Calculations on an O atom (bonded to 2 In and 2 Ga; 2.53 Å from the defect) at an O vacancy holding one H (charge -1; as H on metal; the missing O was bonded to 1 In, 1 Ga and 2 Zn; nearest metals Zn at 1.7 Å, Zn at 1.8 Å, Ga at 1.8 Å, In at 2.6 Å and Zn at 3.3 Å) in amorphous InGaZnO4 generated with a cooling rate of 270 K/ps with r²SCAN (remark: such values missed their lab check; a learned potential made the glass; it may ionize in a larger cell; metals trap two of the electrons, and in HSE06 such forms are almost never as stable as charge +1) yield a quadrupole coupling C_Q of ¹⁷O of 2.28 MHz and a field-gradient asymmetry η of 0.72.
With HSE06 on r2SCAN geometries, we obtain for an O atom (neighbours Zn at 1.92 Å (which has 4 O), In at 2.12 Å (6 O), In at 2.17 Å (6 O); 2.61 Å from the defect) at interstitial H (charge -1; as H on metal; nearest metals Zn at 1.7 Å, In at 1.7 Å, Zn at 2.5 Å, In at 3.1 Å and In at 3.3 Å) in amorphous 5:1:3 indium-gallium-zinc oxide (remark: such values missed their lab check; a learned potential made the glass; usually not the lowest form at this charge) a quadrupole coupling C_Q of ¹⁷O of 4.84 MHz and a field-gradient asymmetry η of 0.18.
With r²SCAN, we obtain for an O atom (bonded to 2 Ga and 1 Zn at 1.83 to 1.96 Å) in amorphous In-Ga-Zn oxide (In:Ga:Zn = 1:1:4) (defect-free, quenched sample 2) (remark: such values missed their lab check; a learned potential made the glass) a quadrupole coupling C_Q of ¹⁷O of 4.89 MHz and a field-gradient asymmetry η of 0.31.
Calculations on an O atom (neighbours Ga at 1.92 Å (which has 6 O), In at 2.08 Å (6 O), In at 2.13 Å (5 O); 3.02 Å from the defect) at interstitial H (charge -1; as H on metal; nearest metals In at 1.8 Å, Ga at 2.1 Å, Ga at 3.1 Å, Ga at 3.4 Å and Ga at 3.7 Å) in amorphous indium gallium oxide with an atomic In:Ga ratio of 1:2 with HSE06 on r2SCAN geometries (remark: such values missed their lab check; a learned potential made the glass; usually not the lowest form at this charge) yield a quadrupole coupling C_Q of ¹⁷O of 5.11 MHz and a field-gradient asymmetry η of 0.48.
Calculations on an O atom (bonded to 3 In and 1 Zn; 2.86 Å from the defect) at an O vacancy holding one H (charge -1; as H on metal; the missing O was bonded to 1 In and 3 Zn; nearest metals Zn at 1.6 Å, Zn at 1.8 Å, In at 2.0 Å, Zn at 2.2 Å and Zn at 3.1 Å) in amorphous 5:1:6 indium-gallium-zinc oxide with HSE06 on r2SCAN geometries (remark: such values missed their lab check; a learned potential made the glass; it may ionize in a larger cell; metals trap two of the electrons, and in HSE06 such forms are almost never as stable as charge +1; the sign means little, as η is near 1) yield a quadrupole coupling C_Q of ¹⁷O of 1.46 MHz.
With LAK on r2SCAN geometries, we obtain for an O atom (bonded to 4 In; 2.61 Å from the defect) at interstitial H (charge -1; as H on metal; nearest metals Zn at 1.8 Å, In at 1.9 Å, Zn at 3.0 Å, Zn at 3.1 Å and In at 3.2 Å) in amorphous 4:2:3 indium-gallium-zinc oxide (remark: such values missed their lab check; a learned potential made the glass; usually not the lowest form at this charge) a quadrupole coupling C_Q of ¹⁷O of 2.97 MHz.
With HSE06 on r2SCAN geometries, we obtain for an O atom (bonded to 2 In and 2 Zn; 3.28 Å from the defect) at interstitial H (charge +1; as a hydroxyl; nearest metals In at 2.6 Å, In at 2.7 Å, In at 2.7 Å, Zn at 2.9 Å and Ga at 3.0 Å) in amorphous 3:1:2 indium-gallium-zinc oxide (remark: such values missed their lab check; a learned potential made the glass; the structure isn't a minimum in HSE06; the sign means little, as η is near 1) a quadrupole coupling C_Q of ¹⁷O of -1.69 MHz.
Calculations on an O atom (bonded to 1 In, 2 Ga and 1 Zn at 1.89 to 2.36 Å) in amorphous In-Ga-Zn oxide (In:Ga:Zn = 1:3:2) (defect-free, quenched sample 2) with LAK on r2SCAN geometries (remark: such values missed their lab check; a learned potential made the glass) yield a quadrupole coupling C_Q of ¹⁷O of 3.64 MHz.
Calculations on an O atom (of a hydroxyl; neighbours In at 2.13 Å (which has 5 O), In at 2.26 Å (6 O), In at 2.56 Å (6 O); H at 0.979 Å; 0.98 Å from the defect) at interstitial H (charge -1; as a hydroxyl; nearest metals In at 2.7 Å, In at 2.7 Å, Ga at 2.9 Å, In at 3.0 Å and In at 3.0 Å) in amorphous indium gallium oxide with an atomic In:Ga ratio of 1:1 with r²SCAN (remark: such values missed their lab check; a learned potential made the glass; metals trap two of the electrons, and in HSE06 such forms are almost never as stable as charge +1) yield a quadrupole coupling C_Q of ¹⁷O of -5.26 MHz and a field-gradient asymmetry η of 0.48.
With HSE06 on r2SCAN geometries, we obtain for an O atom (bonded to 3 In and 1 Ga at 1.92 to 2.42 Å) (the lower in coupling of 2 such) in amorphous indium gallium oxide with an atomic In:Ga ratio of 3:1 (pristine structure from quench run 3) (remark: such values missed their lab check; a learned potential made the glass) a quadrupole coupling C_Q of ¹⁷O of -2.58 MHz.
With HSE06 on r2SCAN geometries, we obtain for an O atom (bonded to 1 In and 2 Ga; 3.93 Å from the defect) at interstitial H (charge -1; as a hydroxyl; nearest metals Zn at 2.5 Å, Zn at 2.5 Å, Zn at 2.5 Å, Ga at 3.2 Å and Ga at 3.2 Å) in amorphous In-Ga-Zn oxide (In:Ga:Zn = 1:2:1) (remark: such values missed their lab check; a learned potential made the glass; metals trap two of the electrons, and in HSE06 such forms are almost never as stable as charge +1; includes a lasting rearrangement of the glass) a quadrupole coupling C_Q of ¹⁷O of 5.79 MHz.
Calculations on an O atom (bonded to 1 In, 1 Ga and 1 Zn; 3.58 Å from the defect) at an O vacancy holding two H (charge +2; as one H on metal and a hydroxyl; the missing O was bonded to 2 In and 2 Zn; nearest metals In at 2.2 Å, In at 2.6 Å, Zn at 2.7 Å, Zn at 3.0 Å and In at 3.8 Å) in amorphous In-Ga-Zn oxide (In:Ga:Zn = 2:1:2) with LAK on r2SCAN geometries (remark: such values missed their lab check; a learned potential made the glass; the structure isn't a minimum in HSE06) yield a quadrupole coupling C_Q of ¹⁷O of 4.47 MHz.
Calculations on an O atom (bonded to 3 Ga at 1.83 to 1.90 Å) in amorphous indium gallium oxide with an atomic In:Ga ratio of 1:5 (pristine structure from quench run 2) with HSE06 on r2SCAN geometries (remark: such values missed their lab check; a learned potential made the glass) yield a quadrupole coupling C_Q of ¹⁷O of 5.83 MHz.
With r²SCAN, we obtain for an O atom (bonded to 2 Ga and 2 Zn; 3.00 Å from the defect) at interstitial H (charge +1; as a hydroxyl; nearest metals In at 2.5 Å, Zn at 2.5 Å, Zn at 2.5 Å, Ga at 2.9 Å and In at 3.2 Å) in amorphous In-Ga-Zn oxide (In:Ga:Zn = 1:1:2) (remark: such values missed their lab check; a learned potential made the glass) a quadrupole coupling C_Q of ¹⁷O of -2.22 MHz and a field-gradient asymmetry η of 0.48.
With r²SCAN, we obtain for an O atom (bonded to 1 In and 3 Zn; 2.87 Å from the defect) at interstitial H (charge +1; as a hydroxyl; nearest metals Ga at 2.4 Å, Zn at 2.6 Å, Zn at 2.7 Å, Zn at 2.8 Å and Ga at 3.2 Å) in amorphous In-Ga-Zn oxide (In:Ga:Zn = 1:3:6) (remark: such values missed their lab check; a learned potential made the glass) a quadrupole coupling C_Q of ¹⁷O of 1.99 MHz and a field-gradient asymmetry η of 0.72.
With HSE06 on r2SCAN geometries, we obtain for an O atom (bonded to 1 In, 1 Ga and 1 Zn; to 1 In, 2 Ga and 1 Zn without the defect; 2.71 Å from the defect) at an O vacancy holding one H (charge +1; as H on metal; the missing O was bonded to 1 In, 1 Ga and 1 Zn; nearest metals Zn at 1.7 Å, In at 2.1 Å, Ga at 2.5 Å, Ga at 3.0 Å and Zn at 3.6 Å) in amorphous 2:1:1 indium-gallium-zinc oxide (remark: such values missed their lab check; a learned potential made the glass; includes a lasting rearrangement of the glass) a quadrupole coupling C_Q of ¹⁷O of 6.01 MHz.
Calculations on an O atom (bonded to 2 In and 2 Zn at 1.91 to 2.28 Å) in amorphous indium zinc oxide with an atomic In:Zn ratio of 1:1 (pristine structure from quench run 2) with LAK on r2SCAN geometries (remark: such values missed their lab check; a learned potential made the glass) yield a quadrupole coupling C_Q of ¹⁷O of -2.50 MHz.